DFT results

[PET-OMat-S (machine-learned potential)] CuNiCl4 in Cmmm (remark: doubtful: it relaxed to a cell whose proportions differ from the given one's by over 8%; without LO-TO splitting): highest phonon wavenumber at q = 0 (without LO–TO splitting) = 293 cm⁻¹
[DFT-PBE] Fe2Co2PtNi in P4mm, +2.4% (001) biaxial strain: lattice parameter a = 2.937 Å, lattice constant c = 8.542 Å, ρ = 10.89 g/cc, mean NN distance = 2.472 Å, d_min(Ni–first shell) = 2.412 Å, maximum distance from Ni to its first-shell neighbors = 2.937 Å
[PBE+D3(BJ)] Pt5SSe5Te4 in P3m1, -2% (0001) biaxial strain: volume = 20.9 Å³ per atom
[DFT-PBE] ThCr2Si2-type LaCo2P2 in I4/mmm, FM: total magnetic moment per atom = 0.23 μ_B/atom [observed: LaCo2P2 (I4/mmm): saturation moment per atom 0.16 μB]